Computed values

With HSE06 ΔSCF on r²SCAN+rVV10 geometries, we obtain for a C atom (in C12H33HfN4; bonded to 3 H and C; C-C 1.53 Å; one of 3 alike) of reacted Hf(NEtMe)4 (turned into C12H33HfN4 (with H from the slab, on O)) on α-quartz SiO2(0001) with 9.7 geminal silanols per nm² (coverage 0.70 per nm²) (remark: not checked against measurements; other products may be lower) a C 1s core-level shift vs. C bound to 3 H and another C in gas-phase TEMAH of -0.07 eV.